First-principles data

Q: What does r²SCAN give for a Ga atom (bonded to 4 O; 3.24 Å from the defect) at an O vacancy (charge 0; the missing O was bonded to 1 In, 1 Ga and 2 Zn; nearest metals Zn at 1.4 Å, Zn at 1.7 Å, In at 2.3 Å, Ga at 2.7 Å and Ga at 3.1 Å) in InGaZnO₄ (amorphous, quench rate = 3 K/ps) (remark: not checked against measurements; a learned potential made the glass; includes a lasting rearrangement of the glass; with the core hole its sign may differ)?
A: The initial-state Ga 1s binding energy relative to the average for gallium in the defect-free film is -0.15 eV and the Ga 1s BE shift (initial state only, same atom, defective minus pristine) is 0.03 eV.

Task: estimate the r²SCAN result for a Ga atom (bonded to 4 O; 3.92 Å from the defect) at interstitial H (charge +1; as a hydroxyl; nearest metals Ga at 2.3 Å, Ga at 2.4 Å, Ga at 2.5 Å, Ga at 2.7 Å and Ga at 3.1 Å) in amorphous-phase Ga₂O₃ (remark: not checked against measurements; a learned potential made the glass; without the cell's charged background, about 0.2 eV higher per unit of positive charge; with the core hole its sign may differ).
Answer: initial-state Ga 1s binding energy relative to the average for gallium in the defect-free film 0.35 eV and Ga 1s BE shift (initial state only, same atom, defective minus pristine) -0.11 eV